CaNi2B2 in C2/c by PBEsol => energy of formation -0.4 eV per atom
Ca2SF2 in I4/mmm by PBEsol => energy of formation -3.2 eV per atom
BiSnCu in F-43m by r2SCAN => energy of formation 0.2 eV per atom
Te5Se3O16 in Pm by LDA (remark: doubtful: it includes the strain energy of another functional's geometry) => energy of formation -1.2 eV per atom
RhNaS2 in P-3m1 by r2SCAN+D3(BJ)-ATM => energy of formation -1.0 eV per atom
Fr2GeCl4 in I4/mmm by r2SCAN+SOC => energy of formation -1.7 eV per atom
Ru2WSi in P4/mmm by RPA@r2SCAN => energy of formation -0.3 eV per atom
ZrHfFe2Mn2Si4 in C222 by HSE06 => energy of formation -0.5 eV per atom
GaYCu2S4 in I-4 by SCAN (remark: doubtful: it includes the strain energy of another functional's geometry) => energy of formation -1.0 eV per atom
Sr2GeSe3 in P-3m1 by PBEsol => energy of formation -1.4 eV per atom
RhCe2 in R-3m by HSE06 => energy of formation -0.5 eV per atom
AlLaLi2Te4 in P2/m by r2SCAN+D3(BJ) (remark: doubtful: it includes the strain energy of another functional's geometry) => energy of formation -1.1 eV per atom
Sn2Cd2HgTe5 in Imm2 by PET-OMAD-S (machine-learned potential) => energy of formation -0.2 eV per atom
Cu3Ni2Mg in P6/mmm by PBEsol => energy of formation 0.0 eV per atom
RhLaP in P6_3/mmc by HSE06 (remark: doubtful: it includes the strain energy of another functional's geometry) => energy of formation -1.4 eV per atom
Ga5PAs4 in I-4m2 by r2SCAN+D3(BJ) => energy of formation -0.5 eV per atom